DFT results

gaseous Ir(CH3CH2O)F5; ωB97M-V//ωB97X-D3(BJ) (remark: the doublet is spin-contaminated, so the true gap may be twice this; strong spin-orbit coupling is left out); doublet–quartet energy difference E(doublet) − E(quartet): 32.2 kJ/mol